Within r2SCAN ΔSCF on r2SCAN+rVV10 geometries, a C atom (bonded to 2 H and 2 C; one of 2 alike) of intact adsorbed BuSH on Ru(0001), with a quarter layer of O in hcp hollows (2×2) (coverage 0.99 per nm²) (remark: its lab check passed, but had no case like this; the hole is probably overscreened in this small cell) is found to have a core-level C 1s binding energy (from the Fermi level, calibrated to one measured line) of 284.77 eV.
A Ga atom (neighbours O at 1.83, 1.86 and 1.86 Å; nearest metal Ga at 3.11 Å; 1.57 Å from the defect) with the most spin in its sphere at an O vacancy (charge +1; the missing O was bonded to 2 Ga and 1 Zn; nearest metals Ga at 1.6 Å, Zn at 1.9 Å, Ga at 2.5 Å, Ga at 3.0 Å and In at 3.5 Å) in amorphous In-Ga-Zn-O (In:Ga:Zn = 1:3:2) was studied in DFT (r2SCAN) (remark: not checked against measurements; a learned potential made the glass; it may ionize in a larger cell; this method's Ga and In couplings were 30 to 70% too small in two measured radicals; the isotropic part lacks core polarization; this form is never the stable one in HSE06), where its isotropic ⁶⁹Ga hyperfine coupling equals 2600 MHz, its principal ⁶⁹Ga hyperfine value (smallest in size) equals 2532 MHz, its principal ⁶⁹Ga hyperfine value (middle in size) equals 2533 MHz and its principal ⁶⁹Ga hyperfine value (largest in size) equals 2734 MHz.
rock-salt nickel hydride was studied in RPBE//rev-vdW-DF2 (remark: not checked against measurements), where its harmonic enthalpy of formation at 298 K (from solid Ni and H2 gas at 1 bar) equals 0.022 eV/atom.
P<sub>i</sub> in boron nitride [F-43m, no. 216] (q = +1, no scattering by free electrons or holes) was studied in r2SCAN + T-matrix and Boltzmann transport (remark: this method missed its lab check on dopants that give free carriers; the defect's scattering is probably a little low), where its threshold defect concentration (lowering the lattice thermal conductivity at 300 K by 10%) equals 2.6e+18 cm⁻³ and its threshold defect concentration (lowering the lattice thermal conductivity at 300 K by 50%) equals 3.3e+19 cm⁻³.
Boron diffusing interstitially in ordered Hf<sub>0.5</sub>Zr<sub>0.5</sub>O<sub>2</sub> [Pc, no. 7] (an ordered alloy, path: the lowest for long-range travel along one line, charge +3) was studied in hybrid DFT (HSE06) (remark: a rival form or path lies close; not checked against measurements), where its lowest principal value of the saddle's elastic dipole less the ground state's orientation average (positive if it expands the crystal) equals -8.3 eV, its middle principal value of the saddle's elastic dipole less the ground state's orientation average (positive if it expands the crystal) equals -1.6 eV and its highest principal value of the saddle's elastic dipole less the ground state's orientation average (positive if it expands the crystal) equals 5.8 eV.
Within a mean-field microkinetic model on RPBE//rev-vdW-DF2 (worse than guessing on published processes), plasma-free, thermal ALD of MnP-type RhSi on its own Si-terminated (011) face (indexed with b < a < c), dosing RhCl3 before SiH3N(CH3)2 (doses: 10 Pa for 2 s then 100 Pa for 10 s, with 5 s purges) (remark: this model missed its lab check; growth from the precursor alone may be false; some by-products' volatility is assumed; saturation is unsure, as dense layers rebuild the surface; unlimited, CVD-like growth from an endless supply of gas) is found to have a net Rh growth per cycle (200 °C) of 830 atoms/nm², a net Si growth per cycle (200 °C) of 880 atoms/nm², a net Rh growth per cycle (300 °C) of 10000 atoms/nm², a net Si growth per cycle (300 °C) of 11000 atoms/nm², a net Rh growth per cycle (400 °C) of 28000 atoms/nm² and a net Si growth per cycle (400 °C) of 29000 atoms/nm².
Within optB88-vdW//rev-vdW-DF2, NH adsorbed on Pt(111) (slab cell with a surface area of 1.29 nm²) (remark: the surface itself rearranges) is found to have a mean formation energy per adsorbate (9.3 per nm², against NH3(g) and H2(g)) of 1.08 eV and a mean formation energy per adsorbate (11.7 per nm², against NH3(g) and H2(g)) of 1.30 eV.
heavily oxygen-doped GaN (P63mc, 6.25% of the nitrogen replaced, 2.7×10²¹ dopant atoms/cm³) (periodic neutral impurities, r2SCAN lattice of the undoped host, spin-orbit coupling neglected) was studied in LAK on r2SCAN geometries (remark: not checked against measurements), where its shift of the valence band edge on doping (aligned at the host's cores) equals -0.095 eV, its spectral weight kept by the valence band edge equals 90 %, its share of the valence band edge on O equals 0.7 %, its shift of the conduction band edge on doping (aligned at the host's cores) equals -0.443 eV, its spectral weight kept by the conduction band edge equals 90 % and its share of the conduction band edge on O equals 5.7 %.